DFT results

crystal & space group & system & functional & remark & result \\
\hline
La3BiSe2 & P-3m1 & (10-10) surface, 7.6 Å film & HSE06 & - & EA 3.0 eV \\
LaCuCoP2 & I-4m2, No. 119 & - & MACE-MPA-0 (machine-learned potential) & doubtful: it relaxed to a cell whose proportions differ from the given one's by over 8% & lowest optical-branch frequency at the BZ center (negative for an imaginary mode) 91.87 cm^-1 \\
Mg5Zn4 & I4/mmm & - & r2SCAN+D3(BJ)-ATM & - & cell volume per atom 18 Å³ per atom \\
CaCuAl(100) slab & I4/mmm, No. 139 & 8.6 Å film & MS0 & doubtful & DOS near E_F (about ±0.2 eV) 0.412 states/eV per atom \\